Relaxed structures from a DFT study of these cases:
- an N vacancy with added H near the interface of Si3N4 on the polar faces of GaN
- an N vacancy near the interface of Si3N4 on the polar faces of GaN

They can include metastable forms and reference structures, such as a clean host or a free molecule. Learned potentials proposed many of the starting structures, and made any amorphous part.

A periodic cell (Ga75H22N145Si50, charge +2), relaxed in r2SCAN:
292
Lattice="11.4786 0 0 -0.4415 11.4701 0 -0.2932 -0.2245 23.9293" pbc="T T T"
H 7.253 10.299 0.032
N 10.158 1.231 0.451
N 0.031 6.63 0.551
N 9.182 4.405 0.693
N 6.992 1.965 0.81
N 3.838 2.713 0.844
N 0.76 3.567 0.843
N 6.13 4.98 0.771
N 2.165 8.857 0.841
N 10.537 9.635 0.794
N 4.301 11.091 0.788
N 1.684 0.432 0.852
N 3.055 5.776 0.88
N 8.303 7.354 0.938
N 5.264 8.078 0.904
N 7.418 10.402 1.023
Ga 8.738 2.499 1.252
Ga 9.232 10.973 1.323
Ga 6.528 0.271 1.449
Ga 0.401 1.679 1.36
Ga 5.69 3.171 1.411
Ga 10.949 4.875 1.424
Ga 4.752 6.261 1.417
Ga 1.781 7.03 1.369
Ga 10.133 7.839 1.353
Ga 0.839 10.182 1.39
Ga 3.372 0.901 1.457
Ga 2.581 4.083 1.467
Ga 7.844 5.559 1.465
Ga 3.916 9.338 1.496
Ga 6.998 8.613 1.566
N 0.354 1.74 3.344
N 8.796 2.504 3.279
N 10.103 7.845 3.323
N 9.219 10.935 3.311
N 6.533 0.193 3.41
N 3.473 0.945 3.412
N 5.653 3.258 3.378
N 2.568 3.999 3.414
N 10.965 4.833 3.351
N 7.874 5.548 3.392
N 4.814 6.315 3.396
N 1.687 7.089 3.363
N 3.908 9.362 3.421
N 0.811 10.121 3.372
N 7.001 8.61 3.477
Ga 1.68 0.45 3.983
Ga 10.091 1.236 3.99
Ga 7.012 1.993 3.954
Ga 3.899 2.731 4.025
Ga 0.801 3.507 3.995
Ga 9.209 4.265 3.983
Ga 6.1 5.026 4.019
Ga 3.02 5.804 3.975
Ga -0.056 6.602 4.02
Ga 8.35 7.333 4.016
Ga 2.119 8.861 4.019
Ga 10.529 9.644 3.979
Ga 7.455 10.426 4.006
Ga 5.226 8.082 4.057
Ga 4.343 11.156 4.054
N 7.008 1.981 5.937
N 9.212 4.274 5.949
N 1.687 0.454 5.968
N 10.093 1.221 5.965
N 3.9 2.738 5.984
N 0.805 3.507 5.96
N 6.115 5.026 5.974
N 3.014 5.801 5.951
N -0.075 6.585 5.984
N 8.339 7.341 5.976
N 5.225 8.092 6.005
N 2.128 8.874 5.978
N 10.526 9.639 5.957
N 7.454 10.408 5.973
N 4.343 11.157 6.007
Ga 6.559 0.205 6.592
Ga 3.445 0.961 6.616
Ga 0.38 1.728 6.618
Ga 8.761 2.487 6.58
Ga 5.671 3.232 6.582
Ga 2.574 4.017 6.59
Ga 10.98 4.784 6.586
Ga 7.881 5.549 6.554
Ga 4.776 6.291 6.583
Ga 1.711 7.085 6.586
Ga 10.094 7.875 6.604
Ga 7 8.622 6.564
Ga 3.89 9.372 6.604
Ga 0.811 10.151 6.615
Ga 9.216 10.913 6.603
N 8.759 2.497 8.546
N 5.668 3.222 8.545
N 7.875 5.567 8.528
N 4.778 6.274 8.54
N 1.711 7.089 8.54
N 6.99 8.62 8.549
N 6.553 0.184 8.569
N 3.451 0.958 8.585
N 0.392 1.722 8.605
N 2.575 4.009 8.559
N 10.993 4.789 8.552
N 10.081 7.9 8.61
N 3.889 9.355 8.555
N 0.817 10.146 8.603
N 9.216 10.911 8.576
Ga 9.212 4.292 9.113
Ga 6.109 5 9.133
Ga -0.051 6.594 9.126
Ga 8.31 7.343 9.098
Ga 5.205 8.065 9.11
Ga 10.091 1.23 9.19
Ga 6.995 1.969 9.184
Ga 3.896 2.743 9.207
Ga 0.835 3.506 9.235
Ga 3.002 5.789 9.181
Ga 2.133 8.858 9.218
Ga 7.453 10.405 9.179
Ga 4.325 11.137 9.171
Ga 1.713 0.443 9.282
Ga 10.548 9.697 9.275
N 9.193 4.379 11.047
N 10.065 1.248 11.137
N 6.136 4.965 11.091
N 2.997 5.787 11.136
N -0.061 6.643 11.057
N 5.271 8.006 11.059
N 4.303 11.078 11.122
N 7.006 1.929 11.16
N 3.903 2.754 11.174
N 0.822 3.527 11.24
N 2.169 8.828 11.185
N 7.465 10.308 11.171
N 1.743 0.439 11.287
N 10.576 9.779 11.324
Ga 7.106 8.415 11.482
Ga 6.506 0.109 11.727
Ga 8.772 2.568 11.689
Ga 10.969 4.866 11.653
Ga 7.838 5.6 11.686
Ga 4.784 6.221 11.68
Ga 3.967 9.267 11.737
Ga 3.525 0.965 11.846
Ga 5.677 3.187 11.777
Ga 1.707 7.049 11.818
Ga 10.275 7.974 11.787
Ga 0.354 1.714 11.864
Ga 2.599 4.039 11.927
Ga 9.128 11.019 11.889
Ga 0.993 10.13 12.032
H 0.197 1.514 13.397
H 3.917 1.149 13.463
N 8.944 2.981 13.53
N 6.99 8.219 13.516
N 6.141 -0.034 13.561
N 10.801 5.212 13.578
N 8.092 5.81 13.586
N 5.035 6.059 13.576
N 10.02 7.829 13.632
N 1.413 7.132 13.734
N 4.069 8.663 13.735
N 5.575 3.131 13.841
N 2.944 4.272 13.794
H 6.975 9.202 13.777
N 9.027 0.025 13.952
H -0.021 4.531 14.009
N 1.579 9.823 13.963
H 6.543 3.36 14.095
Si 9.162 4.589 14.063
H 4.287 9.594 14.128
Si 8.461 7.391 14.175
Si 5.419 7.544 14.215
Si -0.184 6.819 14.286
Si 4.551 4.61 14.353
Si 5.51 1.308 14.528
H 0.44 2.66 14.453
Si 2.382 8.343 14.493
H 9.337 11.02 14.511
Si 8.826 1.77 14.719
Si 6.973 11.28 14.684
N 0.541 3.414 15.137
N 7.23 1.44 15.276
Si 2.17 3.902 15.269
Si 0.89 10.606 15.256
N 1.51 0.813 15.497
N 9.199 4.353 15.726
N 10.664 10.648 15.673
N 3.371 2.728 15.833
N 8.471 7.869 15.841
N 4.637 0.431 15.89
N 10.089 1.854 15.907
N 5.699 7.657 15.89
N 6.604 10.166 15.9
N -0.386 6.792 16.014
N 4.712 4.822 16.075
Si 10.609 3.474 16.174
N 2.809 8.038 16.163
Si -0.114 0.81 16.286
Si 3.009 1.171 16.284
H 9.019 5.116 16.366
N 1.952 5.255 16.391
Si 7.043 8.59 16.468
Si 9.813 7.59 16.912
Si 4.374 7.92 16.911
N 1.286 10.023 16.888
Si 5.26 10.858 16.922
Si 4.539 3.33 16.98
H 6.419 2.05 17.058
Si 3.449 5.384 17.201
Si 0.505 5.747 17.167
Si -0.367 10.203 17.302
N 4.249 9.566 17.525
N 11.067 4.215 17.61
Si 2.505 9.166 17.613
N 5.687 2.341 17.711
H 6.812 6.041 17.837
N 2.583 1.351 17.924
N 10.297 8.92 17.938
N -0.15 0.32 17.999
N 9.392 6.434 18.082
N 4.075 6.687 18.094
N 6.845 0.106 18.159
N 3.492 3.992 18.187
N 7.086 8.76 18.159
H 2.049 0.608 18.35
N 0.603 6.751 18.586
H 8.719 2.142 18.702
Si 7.923 5.985 18.801
Si 2.672 2.725 18.942
Si 7.369 10.36 18.89
N 9.645 2.203 19.117
Si 10.06 3.881 19.061
Si 5.902 1.268 19.153
N 8.357 4.422 19.337
N 2.107 8.847 19.335
Si 10.361 0.684 19.428
Si 10.565 6.508 19.377
N 8.977 10.671 19.5
Si 6.501 8.118 19.737
Si 10.106 9.294 19.653
Si 4.28 6.266 19.833
N 4.975 -0.078 19.949
Si 1.605 7.265 19.95
N 1.302 3.024 19.969
N 3.828 2.287 20.108
N 10.932 4.974 20.075
N 5.428 4.893 20.164
N 2.566 5.856 20.265
N 7.499 6.854 20.252
N 9.894 7.767 20.316
N 4.89 7.917 20.271
N 6.64 9.749 20.322
N 6.407 2.465 20.365
Si 7.119 4.029 20.443
N 2.141 0.318 20.506
Si 1.128 4.648 20.621
N -0.03 9.888 20.594
Si 1.716 10.063 20.589
Si 3.776 0.731 20.8
Si 4.9 3.358 20.759
Si 4.776 9.73 20.812
N 10.988 0.932 21.138
Si 1.129 1.593 21.061
H -0.389 10.701 21.114
Si 8.695 7.367 21.48
H 0.163 8.229 21.523
N 0.703 7.364 21.561
N 3.134 9.874 21.679
Si 7.258 10.092 21.926
N 8.362 0.282 22.149
N 7.364 4.297 22.179
N 0.775 4.827 22.327
N 8.204 8.743 22.325
N 4.517 3.631 22.415
N 9.548 6.023 22.367
N 5.527 10.14 22.409
H 7.559 0.826 22.489
N 4.078 0.935 22.475
Si 9.8 1.256 22.507
N 1.675 2.297 22.543
N 10.121 3.031 22.525
H 5.494 6.117 22.568
Si -0.162 6.235 22.656
Si 8.969 4.392 22.844
Si 5.786 4.72 22.949
Si 0.38 3.349 23.049
Si 4.049 10.824 22.967
Si 3.428 2.402 23.052
H 1.929 8.631 23.748
H 10.172 9.395 23.702
H 5.011 7.909 23.814
H 7.954 7.281 23.856

A periodic cell (Ga75H22N145Si50, charge +2), relaxed in r2SCAN:
292
Lattice="11.4786 0 0 -0.4415 11.4701 0 -0.2932 -0.2245 23.9293" pbc="T T T"
H 7.255 10.29 0.033
N 10.159 1.229 0.45
N 0.032 6.628 0.55
N 9.183 4.403 0.693
N 6.993 1.964 0.81
N 3.838 2.712 0.845
N 0.761 3.566 0.842
N 6.13 4.979 0.771
N 2.168 8.855 0.84
N 10.539 9.633 0.793
N 4.302 11.09 0.789
N 1.686 0.43 0.851
N 3.058 5.776 0.879
N 8.305 7.353 0.939
N 5.267 8.077 0.905
N 7.42 10.4 1.023
Ga 8.739 2.497 1.251
Ga 9.234 10.97 1.322
Ga 6.53 0.269 1.448
Ga 0.403 1.678 1.358
Ga 5.691 3.17 1.41
Ga 10.95 4.874 1.423
Ga 4.754 6.261 1.418
Ga 1.783 7.029 1.368
Ga 10.135 7.838 1.352
Ga 0.842 10.18 1.389
Ga 3.374 0.9 1.458
Ga 2.582 4.083 1.466
Ga 7.845 5.557 1.465
Ga 3.918 9.336 1.497
Ga 7 8.611 1.567
N 0.358 1.739 3.342
N 8.8 2.502 3.278
N 10.107 7.844 3.323
N 9.223 10.933 3.31
N 6.537 0.191 3.409
N 3.477 0.945 3.412
N 5.656 3.258 3.377
N 2.572 3.999 3.413
N 10.97 4.832 3.35
N 7.878 5.546 3.392
N 4.818 6.315 3.396
N 1.693 7.087 3.362
N 3.913 9.36 3.421
N 0.816 10.12 3.371
N 7.006 8.608 3.477
Ga 1.684 0.448 3.981
Ga 10.095 1.234 3.987
Ga 7.016 1.992 3.951
Ga 3.903 2.731 4.024
Ga 0.806 3.506 3.993
Ga 9.214 4.263 3.98
Ga 6.104 5.025 4.019
Ga 3.026 5.803 3.975
Ga -0.05 6.601 4.019
Ga 8.355 7.331 4.016
Ga 2.124 8.86 4.019
Ga 10.534 9.642 3.977
Ga 7.459 10.423 4.006
Ga 5.232 8.081 4.059
Ga 4.346 11.155 4.053
N 7.013 1.98 5.935
N 9.22 4.271 5.947
N 1.692 0.453 5.965
N 10.099 1.219 5.961
N 3.906 2.739 5.982
N 0.815 3.506 5.958
N 6.121 5.027 5.974
N 3.024 5.801 5.951
N -0.066 6.584 5.983
N 8.347 7.339 5.975
N 5.234 8.092 6.007
N 2.135 8.872 5.977
N 10.532 9.637 5.955
N 7.459 10.404 5.974
N 4.347 11.156 6.006
Ga 7.889 5.546 6.55
Ga 6.563 0.204 6.589
Ga 3.449 0.962 6.613
Ga 0.387 1.727 6.615
Ga 8.768 2.484 6.574
Ga 5.677 3.233 6.579
Ga 2.583 4.019 6.591
Ga 10.99 4.782 6.58
Ga 4.784 6.293 6.588
Ga 1.721 7.084 6.586
Ga 10.101 7.873 6.603
Ga 7.009 8.618 6.571
Ga 3.898 9.37 6.605
Ga 0.817 10.149 6.612
Ga 9.222 10.911 6.601
N 8.767 2.49 8.541
N 5.674 3.224 8.543
N 11.009 4.787 8.545
N 7.887 5.556 8.522
N 4.792 6.281 8.547
N 1.725 7.088 8.541
N 6.558 0.183 8.564
N 3.453 0.962 8.581
N 0.398 1.723 8.601
N 2.589 4.016 8.562
N 10.092 7.896 8.608
N 7.008 8.61 8.558
N 3.899 9.352 8.556
N 0.823 10.145 8.599
N 9.222 10.909 8.573
Ga 9.231 4.281 9.097
Ga 6.116 4.999 9.131
Ga -0.037 6.591 9.119
Ga 8.324 7.335 9.109
Ga 5.224 8.072 9.125
Ga 10.098 1.226 9.187
Ga 7 1.968 9.175
Ga 3.905 2.744 9.208
Ga 0.85 3.504 9.229
Ga 3.019 5.794 9.191
Ga 2.14 8.859 9.216
Ga 7.458 10.4 9.174
Ga 4.326 11.138 9.164
Ga 1.718 0.442 9.278
Ga 10.553 9.696 9.27
N 9.218 4.375 11.037
N 10.069 1.253 11.135
N 6.182 4.99 11.096
N -0.042 6.636 11.052
N 5.26 8.027 11.073
N 4.292 11.087 11.108
N 7.008 1.942 11.152
N 3.919 2.765 11.174
N 0.844 3.528 11.24
N 3.027 5.799 11.152
N 2.158 8.831 11.183
N 7.463 10.348 11.154
N 1.737 0.437 11.277
N 10.563 9.767 11.318
Ga 7.923 5.734 11.507
Ga 10.99 4.86 11.633
Ga 6.488 0.135 11.714
Ga 8.772 2.574 11.676
Ga 4.82 6.23 11.702
Ga 6.99 8.566 11.676
Ga 3.943 9.284 11.745
Ga 5.694 3.208 11.774
Ga 1.715 7.051 11.821
Ga 10.253 7.951 11.752
Ga 3.518 0.972 11.853
Ga 0.36 1.714 11.858
Ga 2.619 4.047 11.927
Ga 9.13 11.022 11.89
Ga 0.979 10.128 12.029
H 0.197 1.523 13.391
N 6.1 -0.053 13.537
H 3.844 1.133 13.45
N 8.922 2.954 13.532
N 10.763 5.216 13.562
N 8.079 5.807 13.584
N 5.135 6.053 13.607
N 9.993 7.803 13.6
N 6.987 8.263 13.558
N 1.393 7.127 13.735
N 4.054 8.653 13.733
N 2.951 4.307 13.799
H 7.089 5.61 13.804
N 9.025 -0.011 13.929
N 5.573 3.121 13.852
H -0.059 4.532 14.006
N 1.567 9.814 13.963
H 6.546 3.317 14.11
Si 9.181 4.543 14.062
H 4.267 9.589 14.119
Si 8.422 7.53 14.171
Si 5.478 7.61 14.203
Si -0.205 6.822 14.283
H 0.437 2.665 14.442
Si 4.554 4.62 14.368
Si 5.543 1.286 14.544
Si 2.375 8.335 14.497
H 9.329 10.976 14.491
Si 6.953 11.175 14.622
Si 8.817 1.709 14.704
N 0.527 3.431 15.116
N 7.231 1.372 15.244
Si 2.163 3.913 15.266
Si 0.887 10.603 15.257
N 1.5 0.813 15.494
N 9.186 4.348 15.725
N 10.66 10.637 15.674
N 3.353 2.736 15.832
N 4.633 0.438 15.89
N 10.084 1.843 15.888
N 5.697 7.65 15.9
N 8.473 7.889 15.854
N 6.583 10.17 15.922
N -0.399 6.79 16.009
N 4.712 4.821 16.087
Si 10.601 3.462 16.169
N 2.802 8.036 16.166
Si -0.122 0.801 16.283
Si 3.001 1.175 16.277
H 9.049 5.136 16.348
N 1.947 5.258 16.393
Si 7.028 8.599 16.467
Si 9.808 7.593 16.919
Si 4.371 7.92 16.909
N 1.286 10.027 16.889
Si 5.261 10.864 16.926
Si 4.526 3.326 16.982
H 6.413 2.048 17.063
Si 3.443 5.385 17.209
Si 0.497 5.746 17.164
Si -0.367 10.2 17.305
N 4.243 9.569 17.526
N 11.057 4.21 17.602
Si 2.504 9.167 17.614
N 5.679 2.341 17.712
H 6.806 6.041 17.838
N 2.581 1.349 17.921
N 10.301 8.917 17.945
N -0.157 0.318 17.997
N 9.387 6.43 18.082
N 4.066 6.69 18.098
N 6.842 0.113 18.17
N 3.484 3.99 18.19
N 7.084 8.761 18.163
H 2.059 0.6 18.349
N 0.596 6.748 18.583
H 8.702 2.138 18.726
Si 7.917 5.985 18.802
Si 2.666 2.72 18.943
Si 7.365 10.36 18.893
N 9.64 2.201 19.114
Si 10.052 3.879 19.058
Si 5.896 1.268 19.159
N 8.35 4.42 19.336
N 2.099 8.846 19.336
Si 10.356 0.682 19.428
Si 10.56 6.505 19.378
N 8.974 10.669 19.503
Si 6.497 8.119 19.737
Si 10.103 9.294 19.658
Si 4.275 6.269 19.835
Si 1.599 7.263 19.948
N 4.969 -0.079 19.953
N 1.296 3.02 19.968
N 3.823 2.285 20.109
N 10.928 4.97 20.07
N 5.423 4.893 20.165
N 2.56 5.853 20.264
N 7.494 6.852 20.253
N 9.89 7.764 20.317
N 4.887 7.917 20.274
N 6.636 9.749 20.326
N 6.401 2.467 20.366
Si 7.113 4.031 20.444
N 2.137 0.315 20.506
Si 1.123 4.646 20.619
N -0.034 9.886 20.602
Si 1.712 10.06 20.592
Si 3.771 0.729 20.802
Si 4.894 3.359 20.76
Si 4.773 9.729 20.814
N 10.984 0.93 21.137
Si 1.125 1.591 21.061
H -0.393 10.7 21.119
Si 8.691 7.365 21.481
H 0.159 8.227 21.523
N 0.698 7.362 21.559
N 3.131 9.872 21.682
Si 7.255 10.091 21.928
N 8.358 0.281 22.151
N 7.36 4.297 22.179
N 0.771 4.825 22.325
N 8.202 8.742 22.326
N 4.513 3.631 22.416
N 9.546 6.021 22.367
N 5.524 10.139 22.412
H 7.556 0.825 22.495
N 4.074 0.933 22.477
Si 9.798 1.254 22.507
N 1.672 2.295 22.542
N 10.118 3.029 22.525
H 5.489 6.116 22.569
Si -0.164 6.233 22.655
Si 8.967 4.391 22.844
Si 5.783 4.719 22.949
Si 0.378 3.348 23.049
Si 4.046 10.822 22.968
Si 3.425 2.4 23.053
H 1.933 8.63 23.747
H 10.175 9.394 23.7
H 5.015 7.908 23.814
H 7.955 7.281 23.857

A periodic cell (Ga75H22N145Si50, charge +2), relaxed in r2SCAN:
292
Lattice="11.4786 0 0 -0.4415 11.4701 0 -0.2932 -0.2245 23.9293" pbc="T T T"
H 7.251 10.295 0.029
N 10.156 1.232 0.449
N 0.029 6.63 0.553
N 9.183 4.407 0.693
N 6.991 1.968 0.81
N 3.838 2.714 0.841
N 0.759 3.568 0.842
N 6.13 4.983 0.769
N 2.163 8.856 0.841
N 10.533 9.634 0.794
N 4.301 11.091 0.783
N 1.682 0.431 0.853
N 3.055 5.779 0.888
N 8.303 7.357 0.938
N 5.264 8.08 0.901
N 7.416 10.403 1.02
Ga 8.738 2.501 1.244
Ga 9.229 10.974 1.318
Ga 6.526 0.272 1.442
Ga 3.372 0.901 1.448
Ga 0.399 1.68 1.352
Ga 5.688 3.175 1.405
Ga 10.948 4.877 1.422
Ga 4.755 6.264 1.412
Ga 1.777 7.03 1.368
Ga 10.133 7.839 1.352
Ga 0.835 10.181 1.385
Ga 2.58 4.082 1.459
Ga 7.844 5.561 1.46
Ga 3.915 9.339 1.489
Ga 6.997 8.615 1.563
N 0.351 1.739 3.338
N 8.793 2.508 3.275
N 10.101 7.845 3.329
N 9.216 10.935 3.311
N 6.53 0.195 3.404
N 3.471 0.946 3.406
N 5.652 3.263 3.374
N 2.568 3.998 3.408
N 10.964 4.834 3.355
N 7.874 5.553 3.39
N 4.817 6.317 3.393
N 1.685 7.087 3.369
N 3.905 9.363 3.415
N 0.804 10.12 3.371
N 6.999 8.612 3.475
Ga 7.009 1.995 3.945
Ga 1.678 0.449 3.972
Ga 10.086 1.239 3.981
Ga 3.9 2.73 4.016
Ga 0.803 3.503 3.982
Ga 9.204 4.268 3.978
Ga 6.103 5.028 4.017
Ga 3.025 5.8 3.962
Ga -0.059 6.603 4.02
Ga 8.345 7.336 4.018
Ga 2.118 8.864 4.011
Ga 10.523 9.645 3.98
Ga 7.449 10.427 4.004
Ga 4.34 11.157 4.046
Ga 5.225 8.085 4.054
N 7.004 1.985 5.929
N 0.812 3.499 5.95
N 9.206 4.283 5.95
N 3.025 5.795 5.943
N 1.682 0.448 5.959
N 10.086 1.228 5.955
N 3.901 2.737 5.977
N 6.123 5.032 5.973
N -0.074 6.582 6.007
N 8.339 7.35 5.981
N 5.223 8.097 6.001
N 2.123 8.874 5.973
N 10.513 9.635 5.968
N 7.444 10.411 5.971
N 4.337 11.158 5.998
Ga 6.549 0.211 6.587
Ga 3.44 0.961 6.607
Ga 0.376 1.719 6.603
Ga 8.753 2.494 6.574
Ga 5.671 3.239 6.577
Ga 2.579 4.013 6.581
Ga 10.979 4.765 6.555
Ga 7.882 5.566 6.572
Ga 4.787 6.297 6.576
Ga 1.728 7.082 6.554
Ga 10.087 7.867 6.604
Ga 6.996 8.626 6.58
Ga 3.887 9.376 6.599
Ga 0.801 10.147 6.609
Ga 9.201 10.924 6.596
N 8.744 2.523 8.538
N 5.663 3.234 8.538
N 11.003 4.705 8.53
N 7.883 5.596 8.541
N 4.816 6.287 8.535
N 1.791 7.081 8.517
N 3.861 9.364 8.548
N 6.531 0.203 8.559
N 3.438 0.962 8.572
N 0.383 1.69 8.59
N 2.578 4.008 8.557
N 9.905 8.053 8.626
N 6.948 8.646 8.55
N 0.793 10.133 8.596
N 9.174 10.966 8.564
Ga 9.193 4.305 9.129
Ga 6.126 4.999 9.145
Ga 5.185 8.094 9.128
Ga 10.065 1.263 9.192
Ga 6.983 1.98 9.182
Ga 3.904 2.734 9.211
Ga 0.867 3.421 9.247
Ga 3.096 5.763 9.19
Ga 0.287 6.26 9.191
Ga 2.121 8.872 9.232
Ga 7.422 10.423 9.182
Ga 4.31 11.144 9.171
Ga 1.714 0.428 9.278
Ga 8.173 7.365 9.276
H 10.457 7.546 9.311
Ga 10.513 9.825 9.303
N -0.058 6.624 11.024
N 10.054 1.252 11.135
N 9.193 4.369 11.05
N 6.131 4.978 11.099
N 3.001 5.789 11.135
N 5.238 8.032 11.065
N 4.276 11.089 11.109
N 6.993 1.953 11.154
N 3.896 2.754 11.167
N 0.826 3.519 11.239
N 2.145 8.829 11.184
N 7.44 10.368 11.155
N 1.715 0.427 11.258
N 10.549 9.781 11.32
Ga 6.469 0.147 11.722
Ga 8.76 2.565 11.7
Ga 10.956 4.837 11.681
Ga 7.837 5.596 11.709
Ga 4.79 6.243 11.712
Ga 6.989 8.565 11.665
Ga 5.661 3.196 11.792
Ga 1.719 7.054 11.839
Ga 10.226 7.965 11.769
Ga 3.938 9.291 11.761
Ga 3.489 0.963 11.871
Ga 0.345 1.697 11.865
Ga 2.608 4.035 11.938
Ga 9.102 11.029 11.913
Ga 0.971 10.129 12.042
H 3.719 1.104 13.443
H 0.2 1.496 13.396
N 6.107 0.001 13.55
N 8.953 2.96 13.54
N 6.997 8.26 13.537
N 10.81 5.202 13.582
N 8.108 5.793 13.584
N 5.023 6.093 13.594
N 10.008 7.815 13.607
N 1.407 7.133 13.732
N 4.067 8.684 13.732
N 2.949 4.283 13.797
N 9.037 -0.006 13.928
N 5.579 3.13 13.862
H -0.007 4.529 14.022
N 1.568 9.817 13.957
H 6.55 3.378 14.089
Si 9.163 4.576 14.073
Si 8.405 7.43 14.142
H 4.278 9.616 14.127
Si 5.496 7.603 14.186
Si -0.198 6.823 14.28
Si 4.555 4.644 14.364
H 0.453 2.651 14.461
Si 2.393 8.343 14.491
H 9.337 10.975 14.492
Si 5.606 1.328 14.594
Si 6.967 11.182 14.623
Si 8.844 1.725 14.714
N 0.547 3.411 15.137
N 7.268 1.379 15.274
Si 2.175 3.905 15.273
Si 0.895 10.604 15.257
N 1.521 0.81 15.5
N 9.204 4.343 15.734
N 10.67 10.645 15.671
N 3.372 2.738 15.839
N 8.476 7.864 15.834
N 4.661 0.457 15.899
N 10.103 1.842 15.901
N 5.705 7.654 15.887
N 6.598 10.17 15.916
N -0.387 6.791 16.008
N 4.712 4.832 16.084
Si 10.614 3.465 16.175
N 2.812 8.038 16.16
Si -0.102 0.804 16.289
Si 3.021 1.178 16.28
H 9.036 5.118 16.364
N 1.953 5.259 16.39
Si 7.046 8.59 16.447
Si 9.805 7.586 16.902
Si 4.384 7.923 16.897
N 1.29 10.019 16.886
Si 5.277 10.862 16.924
Si 4.54 3.34 16.986
H 6.438 2.072 17.078
Si 3.447 5.393 17.205
Si 0.504 5.749 17.162
Si -0.363 10.195 17.299
N 4.253 9.572 17.518
N 11.072 4.212 17.61
Si 2.514 9.165 17.608
N 5.696 2.359 17.72
H 6.812 6.039 17.835
N 2.592 1.352 17.924
N 10.299 8.914 17.935
N -0.142 0.314 18
N 9.395 6.43 18.08
N 4.071 6.698 18.094
N 6.853 0.116 18.168
N 3.492 3.999 18.192
N 7.091 8.763 18.15
H 2.061 0.606 18.346
N 0.604 6.751 18.584
H 8.725 2.139 18.698
Si 7.925 5.985 18.797
Si 2.673 2.728 18.941
Si 7.374 10.359 18.884
N 9.65 2.202 19.114
Si 10.062 3.882 19.059
Si 5.909 1.271 19.158
N 8.358 4.421 19.337
N 2.11 8.848 19.333
Si 10.365 0.682 19.423
Si 10.566 6.509 19.372
N 8.982 10.67 19.499
Si 10.109 9.293 19.647
Si 6.505 8.12 19.724
Si 4.281 6.273 19.828
Si 1.606 7.267 19.945
N 4.978 -0.074 19.95
N 1.301 3.025 19.968
N 3.824 2.292 20.113
N 10.933 4.976 20.074
N 5.429 4.897 20.166
N 7.5 6.856 20.248
N 2.567 5.858 20.267
N 9.897 7.766 20.315
N 4.895 7.92 20.269
N 6.644 9.749 20.318
N 6.407 2.469 20.372
Si 7.119 4.034 20.441
N 2.143 0.318 20.506
Si 1.129 4.651 20.617
N -0.027 9.887 20.592
Si 1.719 10.063 20.585
Si 3.778 0.734 20.797
Si 4.9 3.363 20.759
Si 4.781 9.73 20.807
N 10.989 0.933 21.137
Si 1.131 1.594 21.058
H -0.388 10.697 21.113
Si 8.695 7.369 21.475
H 0.163 8.231 21.522
N 0.704 7.367 21.562
N 3.137 9.873 21.677
Si 7.261 10.091 21.921
N 8.363 0.283 22.146
N 7.364 4.301 22.179
N 0.776 4.829 22.327
N 8.207 8.743 22.326
N 4.517 3.635 22.416
N 9.549 6.025 22.368
N 5.53 10.142 22.407
H 7.558 0.829 22.476
N 4.078 0.936 22.474
Si 9.801 1.257 22.498
N 1.674 2.297 22.543
N 10.12 3.032 22.525
H 5.492 6.123 22.569
Si -0.162 6.237 22.651
Si 8.969 4.396 22.84
Si 5.786 4.724 22.944
Si 3.429 2.403 23.047
Si 0.379 3.351 23.045
Si 4.051 10.823 22.959
H 1.925 8.628 23.747
H 10.165 9.391 23.701
H 5.013 7.911 23.81
H 7.958 7.288 23.856
